First-principles data

[vdW-DF3-opt2] TlAsO3 in R-3: magnetic moment = 0.0 μB/atom
[r2SCAN+rVV10] orthorhombic TlTa7Mo2N10 in Pmn21: formation energy = -1.1 eV/atom
[r2SCANh] triclinic TiB4O2N4 in P-1: volume = 10 Å³/atom
[DFT (PBEsol)] orthorhombic YGe in Pnma: volume = 22 Å³/atom
[HSE06 hybrid DFT] NaBa2AgTe2F2 in P-4m2: magnetic moment = 0.0 μB/atom
[r2SCAN, harmonic] CsPaO3 in Pm-3m: lowest optical phonon at Γ (negative if imaginary) by r2SCAN = 111 cm⁻¹, highest phonon at Γ without the LO shift by r2SCAN = 326 cm⁻¹, lowest phonon among the waves that double the cell (negative if imaginary) by r2SCAN = 78 cm⁻¹, most imaginary phonon (negative, or 0 if there is none) by r2SCAN = 0 cm⁻¹, top of the phonon spectrum by r2SCAN = 753 cm⁻¹, mean phonon frequency by r2SCAN = 232 cm⁻¹
[r2SCAN+D4] trigonal Ge2Sb2Se5 in P-3m1: formation energy = -0.2 eV/atom
[r2SCAN+rVV10] monoclinic Ca2Ag2Bi2Ge2(OH)2S7 in P21/m: volume = 19 Å³/atom